{"formula": "bare Ru(0001)", "case": "surface Ru atom (bonded to 9 Ru, and to N of the adsorbate; 0.1 Å above the adsorbate-free surface's top heavy atom) beside intact adsorbed tBuNH2, coverage 0.99 per nm²", "xc": "r2SCAN ΔSCF on r2SCAN+rVV10 geometries", "remark": "its lab check passed, but had no case like this", "ruthenium 3d5/2 electron binding energy below the Fermi level after calibration against a single experimental peak [eV]": 279.82, "EB(Ru 3d5/2) − EB(substrate Ru 3d5/2) [eV]": -0.18, "initial-state contribution to the Ru 3d5/2 core-level shift relative to the substrate peak [eV]": -0.15, "final-state relaxation term in BE(Ru 3d5/2) − BE(substrate Ru 3d5/2) [eV]": -0.03}